First-principles data

C DB (C3≡C•, central C on a top-layer Si site) near the SiO2/4H-SiC interface (polar faces, model 4), 0.9 Å into the 4H-SiC from interface 1, the Si face, (0001), of 4H-SiC against SiO2, total charge +1, reaction: C-H + H on an anion → bare C + H2 by HISS + transition-state theory with a kT/h prefactor (remark: one path at one site in one model; the same calculation in HSE06 missed its lab check) => log10 of the ZPE-corrected reverse rate constant in s⁻¹ at 125 °C -0.3, log10 of the ZPE-corrected reverse rate constant in s⁻¹ at 400 °C 5.3
a-InGaZnO4 (low density, 5.53 g/cc), O atom (bonded to 2 In and 1 Zn; 3.20 Å from the defect) at an O vacancy (charge 0; the missing O was bonded to 4 In; nearest metals In at 2.0 Å, In at 2.1 Å, In at 2.5 Å, In at 2.5 Å and Ga at 3.5 Å) by LAK on r2SCAN geometries (remark: such values missed their lab check; a learned potential made the glass) => ¹⁷O C_Q 4.43 MHz
SiH3Br(ads) → SiH2Br(ads) + H(ads) on Si-terminated tetragonal MoSi2(112) by harmonic transition-state theory on RPBE//rev-vdW-DF2 (remark: the reactant is unbound in this method, so this means little) => log10 of the forward rate coefficient in s⁻¹ at 200 °C 6.5, log10 of the forward rate coefficient in s⁻¹ at 300 °C 7.3, log10 of the forward rate coefficient in s⁻¹ at 400 °C 7.9
distorted cubic TaN(100), bare, with adsorbed CH3, undissociated, 0.65 molecules/nm² by r2SCAN+rVV10 (remark: the thin slab distorts; the surface is metastable, as it has a lower form) => q_ads (Bader, net) -0.52 e, work function change upon adsorption 0.18 eV, absolute value of the Hirshfeld magnetic moment on the adsorbate 0.00 μB
substrate-free ZrO2 film with a thickness of 6 cation layers, cut parallel to the (100) plane of the polar Pca21 crystal, polar axis c, 1×2 cell, bare, doped with 1 Ge for Zr per 51 Å² cell, dopants in the middle layers by r2SCAN+rVV10 (remark: not checked against measurements; includes the doped film's leaving its phase) => dopant solution energy (source: rutile GeO2, sink: monoclinic ZrO2) -0.226 eV per Ge, size of the change in the vacuum-level discontinuity caused by doping 0.02 eV
bare (001) surface of C54-TiSi2, surface Ti atom (bonded to 8 Si, and to N of the adsorbate; 0.1 Å above the adsorbate-free surface's top heavy atom; one of 2 alike) beside reacted SiH2(NHtBu)2 (split into C8H21N2Si (on Si and Ti) and H (on Si)), surface concentration Γ = 0.64 nm⁻² by r2SCAN+rVV10 (remark: the thin slab distorts; the surface is metastable, as it has a lower form; other products may be lower) => minimum bond distance r_min(Ti–Si) 2.58 Å, largest bond length d(Ti–Si) 3.00 Å, surface–adsorbate Ti–N bond length 2.39 Å
tetragonal rutile tin(IV) oxide, vacancy-hydrogen pair (V_{Sn}–H_{i}), lowest-energy structure taken separately for each charge by DD-r2SCAN (remark: not checked against measurements) => lowest of the three principal elastic dipole components, charge -3, Fermi level pinned to the VBM (positive = lattice dilation) 5.7 eV, intermediate principal value of the elastic dipole tensor (positive = expansive) for charge state -3, Fermi level at the VBM 10.5 eV, maximum principal elastic dipole, charge -3, EF − E_VBM = 0 (positive for expansion) 13.2 eV
an isolated pair of neutral S and V atoms, lowest electronic state found, classical scattering by the repulsive part of the potential, by centre-of-mass energy by scalar-relativistic r2SCAN (remark: not checked against measurements) => σm at 100 eV 3.11 Å², σm at 300 eV 1.87 Å², σm at 1000 eV 0.891 Å², σm at 3000 eV 0.398 Å²
β-ZrF4 (100) facet, ligand transfer F* + SiHCl(CH3)2 → Cl* + SiHF(CH3)2, which hands Cl to a top Zr atom (originally bonded to 6 F), simulation cell with a 1.54 nm² cross-section parallel to the surface by transition-state theory on rev-vdW-DF2//r2SCAN+rVV10 (remark: r2SCAN+rVV10 missed its lab check on barriers) => log10 r (r in s⁻¹ per free site) from the gas phase at 1 Torr, 150 °C -2.3, log10 r (r in s⁻¹ per free site) from the gas phase at 1 Torr, 250 °C -1.9, log10 r (r in s⁻¹ per free site) from the gas phase at 1 Torr, 350 °C -1.6, log10(k/s⁻¹) from the adsorbed state at 150 °C 2.0, log10(k/s⁻¹) from the adsorbed state at 250 °C 3.8, log10(k/s⁻¹) from the adsorbed state at 350 °C 5.1
Si at the Ru/TiN coincidence phase boundary, (0001) plane of Ru against the Ti-terminated (111) plane of TiN, site of lowest segregation energy, one solute atom per 1.01 nm², near-coincidence match of 16:13 surface cells, in-plane rotation 13.9°, misfit accommodated by straining TiN 0.3% and 0.3% by r²SCAN (remark: an idealized interface, with no sites tried inside the TiN) => distance between the silicon solute and its closest ruthenium neighbor 2.43 Å, distance between the silicon solute and its closest titanium neighbor 2.55 Å, Q_Bader(Si solute) 0.12 e, Hirshfeld magnetic moment of the Si solute 0.00 μB, atomic volume of the Si solute (Voronoi) 13.6 Å^3
gas-phase EI fragmentation GeF3Br + e⁻ → [GeF3]⁺ + Br + 2e⁻ by r2SCAN-D4//ωB97X-D3(BJ) (remark: not checked against measurements) => reaction threshold energy from thermochemistry at 0 K 13.57 eV
clean GaN(10-10) surface, Si atom (in C3H9Si; bonded to 3 C, and to N of the surface) of the adsorbed product of the step SiMe3(NMe2) → SiMe3* + NMe2*, surface concentration Γ = 1.01 nm⁻² by PBEsol ΔSCF on r2SCAN+rVV10 geometries (remark: its lab check passed, but had no case like this; the product may have lower forms) => Si 2p3/2 core-level binding energy (CLBE, from the surface's pre-adsorption vacuum level, aligned to one measured peak) 105.46 eV
HfO2:(Si,Sn) in the polar Pca2₁ phase, on 3.12% and 3.12% of cation sites respectively, no applied stress, one SQS realization with cell contents Hf30SiSnO64 by r2SCAN+rVV10 => one third of the trace of the static dielectric tensor at fixed strain 22.5, static dielectric constant along the long a axis at fixed strain 19.1, clamped static relative permittivity along b 25.0, static dielectric constant parallel to the polarization axis c at constant strain 23.3
(001)-oriented polar orthorhombic HfO2 (space group Pca2_1) between short-circuited (111)-oriented aluminum electrodes, tFE = 8 cation layers, Al (fcc) strained to the FE, abrupt interfaces, single domain, P referenced to Fm-3m fluorite by LDA on r2SCAN+rVV10 geometries (remark: the same calculation in HSE06 missed its lab check; the electrode is strained by up to 7.3%) => electron Schottky barrier height with polarization pointing away from the interface 1.42 eV, n-type SBH (polarization into the interface) 1.48 eV, EF − EV at the interface that the polarisation points away from 2.87 eV, hole Schottky barrier height with polarization pointing toward the interface 2.80 eV
Pca2₁ HfO2 with 12.5% Te on the cation sites, zero stress, single Hf28Te4O64 SQS, homogeneous polarization switching via the tetragonal phase by GGA-PBEsol (remark: not checked against measurements; the tetragonal structure is distorted) => ferroelectric switching energy barrier 105.8 meV per formula unit, energy of the switched state relative to the initial state, with the dopant sites unchanged 1.5 meV per formula unit, Psp (half the switching charge along c) 44.9 μC cm⁻²
amorphous TiO2 surface bearing 4.1 OH groups per nm², MoCl5 adsorbed on a full inhibitor layer of butanethiol (bound by BuSH + OH* → C4H9S* + H2O; 2.7 per nm²), cell footprint 1.46 nm² by transition-state theory on optB88-vdW//r2SCAN+rVV10 (remark: not checked against measurements; one patch of a glass that a learned potential made; with estimated vibrations) => activation energy for molecular desorption from the Arrhenius equation at 400 °C 1.59 eV, log10 k_des (k_des in s⁻¹) for desorption of the intact molecule at 250 °C 3.3, log10 k_des (k_des in s⁻¹) for desorption of the intact molecule at 400 °C 6.7, log10 k_des (k_des in s⁻¹) for desorption of the intact molecule at 550 °C 8.8
amorphous SiO2 surface bearing 4.1 OH groups per nm², reaction O-H* + Ru(dmbd)(CO)3 → O-Ru(CO)3(dmbd·H)* (Ru(dmbd)(CO)3 = tricarbonyl(2,3-dimethylbutadiene)ruthenium) at a full inhibitor layer of butylphosphonic acid (bound by BuPO3H2 + OH* → PC4H10O3* + H2O; 3.4 per nm²), less one molecule per cell,, 1.45 nm² periodic slab, gas held at 10 Pa by transition-state theory on ωB97M-V//r2SCAN+rVV10 (remark: not checked against measurements; an unconfirmed saddle; one patch of a glass that a learned potential made; the slab has a lower form; with estimated vibrations) => log10(k/s⁻¹) from the adsorbed state at 250 °C -4.2
tungsten silicide (WSi2) [I4/mmm, no. 139], vacancy-assisted gold migration, on the W sublattice, in a pair with one W vacancy by r²SCAN (remark: not checked against measurements; an upper bound; activation energies built on it missed their lab check) => in-plane migration barrier, (001) plane 6.93 eV, upper bound on the barrier to 3D long-range migration, Em 7.91 eV, peak energy of the highest impurity–vacancy exchange step, measured from the most strongly bound impurity–vacancy pair 2.23 eV
H-precovered 4H-SiC(0001) surface with bilayer steps, bare only where the reaction needs open sites, reaction SiCl4(g) → SiCl3* + Cl* (dissociative adsorption) at two neighbouring atoms of a step's edge (bare C and bare C), cell cross-section 2.62 nm² parallel to the surface by RPBE//r2SCAN+rVV10 (remark: r2SCAN+rVV10 missed its lab check on barriers; a spin crossing wasn't calculated) => surface reaction barrier from the adsorbed reactant, E_act 1.97 eV, saddle-point energy relative to the separated reactants 2.18 eV, reverse barrier 1.96 eV, overall energy barrier (largest rise from any state to a later one) 2.18 eV
polar orthorhombic (Pca21) HfO2 with Al on 6.25% of the cation sites and compensating vacancies on 1.56% of the O sites, with the dopants filling adjacent cation planes in turn, normal to the polar phase's b axis, stress-free, Hf30Al2O63 cell, uniform polarization reversal with the polar and spacer layers swapping roles by r2SCAN+rVV10 (remark: not checked against measurements) => energy of the switched state relative to the initial state, with the dopant sites unchanged 8.4 meV per formula unit, Psp (half the switching charge along c) 44.3 μC cm⁻²
a single Ir adatom on bare NiSi(010), in the setting Pnma, whose b is the shortest axis, including any reaction with the surface by r2SCAN+rVV10 (remark: this method missed its lab check; may include a change of the surface itself; it reacts with the surface, and a lower structure may well be missing; the thin slab distorts; the surface is metastable, as it has a lower form) => atomic binding energy to the surface, referenced to the atom in vacuum (positive if bound) 8.27 eV
otherwise chlorine-terminated Ge(001) 2x1 surface, reaction SiHCl3(g) → SiHCl2* + Cl* (dissociative adsorption) at the two atoms of one dimer (bare Ge and bare Ge), cell cross-section 2.56 nm² parallel to the surface by transition-state theory on r2SCAN+rVV10 (remark: this method missed its lab check on barriers) => log10 r (r in s⁻¹ per free site), from the gas phase at 1 Torr and 300 °C -0.1, log10 r (r in s⁻¹ per free site), from the gas phase at 1 Torr and 400 °C 0.0, log10 r (r in s⁻¹ per free site), from the gas phase at 1 Torr and 500 °C 0.2, log10(k/s⁻¹) from the adsorbed state at 300 °C 5.8, log10(k/s⁻¹) from the adsorbed state at 400 °C 6.7, log10(k/s⁻¹) from the adsorbed state at 500 °C 7.4
ZrO2, tetragonal, S.G. P42/nmc, 6.25% of cation sites occupied by Ti, epitaxially strained to the (001) plane of the polar phase at -1% biaxial strain, in its own lowest-energy orientation, single Zr30Ti2O64 SQS by LDA (remark: not checked against measurements) => orientationally averaged ε∞ 5.66
gas-phase reaction SeCl(SH) → SeCl + SH by PBE0-D3(BJ) (remark: not checked against measurements) => BDE at 298 K 242.1 kJ/mol, entropy of reaction at 298 K and 1 bar 129 J/(mol K)
macedonite (lead(II) titanate), substitutional arsenic on the titanium site (AsTi), each chemical potential set to the energy per atom of the pure element by HSE06 (remark: a hybrid suits this metal reservoir poorly; not checked against measurements) => defect formation energy at mid-gap 6.70 eV, q minimizing the formation energy E_f(q) at EF = Eg/2 above the VBM 1 e, formation energy at the VBM for charge state +1 5.13 eV, formation energy at the VBM for charge state -1 8.85 eV
interstitial O in a stack of amorphous HfO2 between TiN(001) electrodes, 6.3 Å from the electrode's outer plane at interface 1, in the amorphous HfO2, 8.6×10¹³ per cm² by r²SCAN (remark: one site in one model; includes a wider rearrangement of the stack; a lone defect's would differ; only one void was searched; not checked against measurements) => defect formation energy, EF set by the metal electrode, μ from the total energy of the O2 molecule -4.01 eV
a-Si3N4 surface at coverages of 4.3 nm⁻² for NH2 and 4.3 nm⁻² for NH, etch step (*N)3Si(NH2) + H2O(g) → (*N)3Si(OH) + NH3(g) (H2O replacing NH2), at the Si atom initially coordinated to four N atoms at 1.72, 1.75, 1.77 and 1.77 Å, breaking the 1.72 Å bond, 1.16 nm² supercell by r2SCAN+rVV10 (remark: not checked against measurements; its edge-sharing tetrahedra may be unusually reactive; one patch of a glass that a learned potential made; one site of one small amorphous model; the surface is metastable, as it has a lower form) => energy of reaction for infinitely separated reactants and products -0.56 eV, ΔE (separated reactants → adsorbed products) -0.81 eV, desorption energy of the gas-phase product 0.25 eV
substrate-free HfO2 film with a thickness of 4 cation layers, cut parallel to the (001) plane of the polar Pca21 crystal, polar along c, each face carrying 2 H2O per 26 Å² surface cell by HSE06 on r2SCAN+rVV10 geometries (remark: this method missed its lab check; it may have no barrier to the lower form; sensitive to the arrangement of H; only metastable; the k-mesh can miss a band edge) => IE from the bulk valence band edge (P⁺ face) 5.22 eV, bulk-referenced IP on the negative side of the polarization 6.02 eV
polar orthorhombic (Pca21) HfO2 with Sc on 3.12% of the cation sites and H on 1.56% of the anion sites, stress-free, one quasi-random Hf31ScO63H cell by GGA-PBEsol (remark: not checked against measurements) => orientationally averaged ε∞ 5.14
otherwise uncovered (110) surface of GaAs, reaction AsH2* → AsH* + H* (decomposition of an adsorbed fragment; the group's H moves to a surface As atom that is three or more bonds from its site, and its As atom bonds to a surface As atom that is three or more bonds from its site) at two bonded surface atoms (Ga-AsH2 and As-H), cell cross-section 1.35 nm² parallel to the surface by RPBE//r2SCAN+rVV10 (remark: r2SCAN+rVV10 missed its lab check on barriers; a lower path may exist) => barrier height 1.55 eV, reverse barrier 0.05 eV
mixed H/I-terminated Si(111), made from the one-H-per-top-Si-atom surface by replacing 7.8 H per nm² with I, removal of one surface atom as SiI4(g), simulation cell with a 1.15 nm² cross-section parallel to the surface by HSE06//r2SCAN+rVV10 (remark: not checked against measurements; an upper bound) => ΔE_rem (minimum over sites found, any ligands supplied by the surface) 4.91 eV
non-crystalline In–Ga–Zn oxide with [In]:[Ga]:[Zn] = 1:3:2, O atom (neighbours Ga at 1.84 Å (which has 4 O), In at 2.03 Å (5 O), Zn at 2.13 Å (5 O); 2.58 Å from the defect) at interstitial H (charge -1; as H on metal; nearest metals Zn at 1.7 Å, In at 1.8 Å, Ga at 2.8 Å, In at 3.2 Å and Zn at 3.2 Å) by LAK on r2SCAN geometries (remark: such values missed their lab check; a learned potential made the glass; the structure isn't a minimum in HSE06; usually not the lowest form at this charge) => ¹⁷O C_Q 2.48 MHz, electric field gradient asymmetry parameter 0.80